Calculated properties

compound	symmetry	theory	room-temperature resistivity [μΩ cm]	expt.
hexagonal CaPtCd	P-62m	DFT (PBEsol)	10.6	-
LaNiP	P63/mmc	DFT (PBEsol)	34.3	-
tetragonal ThCo2B2	I4/mmm	DFT (PBEsol)	11.2	-
tetragonal LaOs2Si2	I4/mmm	DFT (PBEsol)	17.3	-
hexagonal Hf2TlC	P63/mmc	DFT (PBEsol)	11.5	-
tetragonal LaIrP	I41md	DFT (PBEsol)	115.0	-
hexagonal Sc2CCl	P63/mmc	DFT (PBEsol)	28.1	-
hexagonal SrLaPt2Sb2	P63/mmc	r2SCAN meta-GGA	37.9	-
Zr2SiAsPo2	P-4m2	DFT (PBEsol)	19.9	-
orthorhombic LaNi2Al4Si	Immm	r2SCAN meta-GGA	18.1	-
tetragonal Na4MgGe	P4/nmm	r2SCAN meta-GGA	18.7	-
orthorhombic BaAu2H	Imm2	r2SCAN meta-GGA	21.8	-
tetragonal YNi2SiP	I4mm	r2SCAN meta-GGA	13.5	-
RbCo2P2	I4/mmm	r2SCAN meta-GGA	18.3	-
tetragonal Yb2CdPb	P4/mmm	DFT (PBEsol)	15.6	-
orthorhombic ScNbB4	Pmmm	r2SCAN meta-GGA	8.8	-
hexagonal HfAs	P63/mmc	r2SCAN meta-GGA	31.6	-
hexagonal HfBeB	P63/mmc	DFT (PBEsol)	11.9	-
Ta2AlC MAX phase	P63/mmc	r2SCAN meta-GGA	13.3	resistivity 23 μΩ cm (273 K)
SrNiAsH2	P-6m2	r2SCAN meta-GGA	21.0	-
tetragonal SrRhSi	P4/nmm	r2SCAN meta-GGA	20.1	-
Sr2Pd2Zn	Immm	r2SCAN meta-GGA	13.5	-
tetragonal ZrZnGa2	P4/mmm	DFT (PBEsol)	10.2	-
cubic ZrNiBi	F-43m	DFT (PBEsol)	50.4	-
CsCl-type LuCd	Pm-3m	DFT (PBEsol)	18.8	-
tetragonal Li2BaPd2	P4/mmm	r2SCAN meta-GGA	13.2	-
SrPtSb	I41md	r2SCAN meta-GGA	38.5	-
Ru3B4	P63/mmc	r2SCAN meta-GGA	6.2	-
MgNi2Si	Fm-3m	r2SCAN meta-GGA	9.6	-
cubic Pd3In	Pm-3m	r2SCAN meta-GGA	9.9	-
Heusler Cu2HfAl	-	r2SCAN meta-GGA	12.8	-